Crystal	Space group	Method	Remark	Result
tetragonal Fr2AgBiBr2Cl4	I4/mmm	r²SCAN+D3(BJ)-ATM	-	reciprocal of the direction-averaged inverse hole effective mass 0.386 m_e; highest zone-center phonon frequency of the computed cell 255.0 cm-1
tetragonal Sn2Pb4SiO8	I-4m2	r²SCAN+rVV10	-	reciprocal of the direction-averaged inverse hole effective mass 0.816 m_e
monoclinic Zr4Fe2Pd2Bi3Sb	C2	r²SCAN+rVV10	-	reciprocal of the direction-averaged inverse hole effective mass 1.239 m_e
tetragonal CsNbO3 (cesium niobium oxide)	P4mm	r²SCAN	doubtful	reciprocal of the direction-averaged inverse hole effective mass 1.609 m_e
monoclinic KRbLaYS4	P2/m	HSE06	-	reciprocal of the direction-averaged inverse hole effective mass 0.660 m_e; polycrystalline shear modulus in the Voigt-Reuss-Hill approximation 25.44 GPa; aggregate Young's modulus Y (VRH) 63.54 GPa; highest zone-center phonon frequency of the computed cell 271.7 cm-1; Hill-averaged Poisson ratio 0.249; longitudinal sound velocity v_l (polycrystalline) 4.660 km/s
AlGa3As2Sb2	C2	PBEsol	-	reciprocal of the direction-averaged inverse hole effective mass 0.081 m_e; polycrystalline shear modulus in the Voigt-Reuss-Hill approximation 35.71 GPa; aggregate Young's modulus Y (VRH) 89.46 GPa; highest zone-center phonon frequency of the computed cell 343.1 cm-1; mixing energy relative to Al2AsSb and Ga2AsSb in the I-42d structure 3.067 meV per atom; Hill-averaged Poisson ratio 0.253
rhombohedral SrCaAsCl	R3m	r²SCAN	-	reciprocal of the direction-averaged inverse hole effective mass 0.694 m_e
tetragonal ScSbO4	I4_1/a	HISS	doubtful	reciprocal of the direction-averaged inverse hole effective mass 3.006 m_e
AgBS2	I-42d	r²SCAN+D4	doubtful	reciprocal of the direction-averaged inverse hole effective mass 0.812 m_e
tetragonal ordered Cd0.25Hg0.25Zn0.5Se	P-42m	PBEsol+D3(BJ)	doubtful: the gap is so narrow that the bands may be inverted	reciprocal of the direction-averaged inverse hole effective mass 0.075 m_e
monoclinic Ca6SSe3Te2	C2/m	PBEsol	-	reciprocal of the direction-averaged inverse hole effective mass 0.361 m_e; polycrystalline shear modulus in the Voigt-Reuss-Hill approximation 31.61 GPa; aggregate Young's modulus Y (VRH) 77.81 GPa; Hill-averaged Poisson ratio 0.231; longitudinal sound velocity v_l (polycrystalline) 4.776 km/s
MgAl2Se4	P-42m	rev-vdW-DF2	doubtful	reciprocal of the direction-averaged inverse hole effective mass 0.880 m_e
rhombohedral LiMgP (lithium magnesium phosphide)	R-3m	LDA	-	reciprocal of the direction-averaged inverse hole effective mass 0.421 m_e
tetragonal Ga4NAs2Sb	I-42m	PBEsol	doubtful: the gap is so narrow that the bands may be inverted	reciprocal of the direction-averaged inverse hole effective mass 0.564 m_e
orthorhombic KBa2SbO5	Immm	PBEsol	doubtful	reciprocal of the direction-averaged inverse hole effective mass 1.756 m_e
K2CrH5	P4/mmm	r²SCAN	not the ground state; doubtful	reciprocal of the direction-averaged inverse hole effective mass 8.514 m_e
monoclinic Cs3KRb2Au3I3	Cm	r²SCAN+D3(BJ)	doubtful	reciprocal of the direction-averaged inverse hole effective mass 7.353 m_e
AgIrS2	P-3m1	GAM	doubtful	reciprocal of the direction-averaged inverse hole effective mass 0.514 m_e
tetragonal Sr2F2ClBr	P4mm	PBEsol	doubtful	reciprocal of the direction-averaged inverse hole effective mass 1.302 m_e
monoclinic ordered InAl0.5Ga0.5O3	Cm	HSE06+D3(BJ)	-	reciprocal of the direction-averaged inverse hole effective mass 1.479 m_e; polycrystalline shear modulus in the Voigt-Reuss-Hill approximation 47.59 GPa; aggregate Young's modulus Y (VRH) 119.0 GPa; highest zone-center phonon frequency of the computed cell 807.2 cm-1; mixing energy relative to InAlO3 and InGaO3 in the Cmc21 structure 2.201 meV per atom; Hill-averaged Poisson ratio 0.251
CaSn2Se3	P-3m1	PBEsol	doubtful: the gap is so narrow that the bands may be inverted	reciprocal of the direction-averaged inverse hole effective mass 0.133 m_e
monoclinic ScAsO4	P2/c	vdW-DF3-opt1	-	reciprocal of the direction-averaged inverse hole effective mass 2.769 m_e
YSi2TaO8	I-4m2	PBEsol	-	reciprocal of the direction-averaged inverse hole effective mass 2.420 m_e; polycrystalline shear modulus in the Voigt-Reuss-Hill approximation 98.41 GPa; aggregate Young's modulus Y (VRH) 256.2 GPa; c11 404.8 GPa; c12 60.20 GPa
cubic Mg2FeH6 (magnesium iron hydride)	Fm-3m	r²SCAN	doubtful	reciprocal of the direction-averaged inverse hole effective mass 6.734 m_e
monoclinic GaAl2In2BAs6	Cm	r²SCAN	-	reciprocal of the direction-averaged inverse hole effective mass 0.156 m_e; highest zone-center phonon frequency of the computed cell 584.2 cm-1; mixing energy relative to GaAl4BAs6 and GaIn4BAs6 in the Cm structure -4.486 meV per atom
InGaSe3	Cc	MGGAC	-	reciprocal of the direction-averaged inverse hole effective mass 0.528 m_e
rhombohedral Pb3PtS7Te	R3m	MS-PBEl	doubtful	reciprocal of the direction-averaged inverse hole effective mass 1.072 m_e
monoclinic ordered In0.5Al0.25Ga0.25S	Cm	PBEsol	-	reciprocal of the direction-averaged inverse hole effective mass 0.472 m_e; polycrystalline shear modulus in the Voigt-Reuss-Hill approximation 21.83 GPa; aggregate Young's modulus Y (VRH) 54.28 GPa; highest zone-center phonon frequency of the computed cell 464.3 cm-1; mixing energy relative to InAlS2 and InGaS2 in the Ima2 structure 1.853 meV per atom; Hill-averaged Poisson ratio 0.243
monoclinic Pb4CdTe2Se3	Cm	mBJ	-	reciprocal of the direction-averaged inverse hole effective mass 0.382 m_e
tetragonal Ca4PTe2Cl	I4/mmm	GLLB-SC	-	reciprocal of the direction-averaged inverse hole effective mass 0.982 m_e
cubic MgTiF6 (magnesium titanium fluoride)	Fm-3m	LDA	doubtful	reciprocal of the direction-averaged inverse hole effective mass 3.021 m_e
rhombohedral BeCdZn2Se4 (beryllium cadmium zinc selenide)	R3m	PBEsol+U	-	reciprocal of the direction-averaged inverse hole effective mass 0.371 m_e